First-principles data

With r²SCAN+rVV10, we obtain for Nb2O5–La2O3 glass (95 mol% Nb2O5, 5 mol% La2O3) (remark: a learned potential made the glass) a mean coordination of the cations of 5.70, a bond length averaged over all bonds of 2.002 Å and a formation energy per atom of -2.89 eV per atom.

Calculations on amorphous Fe54Ni35Zr11 with r²SCAN (remark: a learned potential made the glass) yield a mass per unit volume of 7.961 g/cm3, a mean coordination number (MCN) of 12.5, a bond length averaged over all bonds of 2.620 Å and a formation energy per atom of -0.00974 eV per atom.

With r²SCAN+rVV10, we obtain for HfO2–Al2O3 glass (85.7 mol% HfO2, 14.3 mol% Al2O3) (remark: a learned potential made the glass) a mass per unit volume of 8.169 g/cm3, a modulus of elasticity of 149 GPa, a mean coordination of the cations of 5.93, a bond length averaged over all bonds of 2.050 Å and a formation energy per atom of -3.60 eV per atom.

With r²SCAN with HSE06's shift, we obtain for SiO2–Al2O3–ZnO–La2O3 glass (57.7 mol% SiO2, 15.3 mol% Al2O3, 19.6 mol% ZnO, 7.4 mol% La2O3) (remark: a learned potential made the glass) a RI at 633 nm of 1.649.

With r²SCAN+rVV10, we obtain for amorphous Sb40Ge30Te30 (remark: a learned potential made the glass) a mass per unit volume of 5.830 g/cm3, a modulus of elasticity of 33.3 GPa, a mean coordination number (MCN) of 3.09, a bond length averaged over all bonds of 2.749 Å and a formation energy per atom of 0.0975 eV per atom.

With r²SCAN+rVV10, we obtain for amorphous Si75N25 at 2.448 g/cm³ (remark: a learned potential made the glass) a modulus of elasticity of 141 GPa, a mean coordination number (MCN) of 3.73, a bond length averaged over all bonds of 2.122 Å, a formation energy per atom of -0.269 eV per atom and a P of -1.9 GPa.

Calculations on Si6As14Se59S21 glass (at.%) with r²SCAN with HSE06's shift (remark: a learned potential made the glass) yield a RI at 1550 nm of 2.438.

With r²SCAN with HSE06's shift, we obtain for amorphous Si90Ca10 oxynitride with 75% N (remark: a learned potential made the glass) a calculated optical band gap Eg from the Tauc plot of 4.98 eV and a RI at 633 nm of 1.919.